Calculated properties

substitutional W on the Al site at the Σ5 (310)[001] symmetric tilt grain boundary in L1₂-ordered Al3Sc, solute swapped for an Al atom 2.2 Å from the plane of the boundary, one per 1.06 nm² of boundary area
functional: DFT (r2SCAN)
remark: not checked against measurements
segregation energy from a substitutional site in bulk Al3Sc (negative if bound): -0.22 eV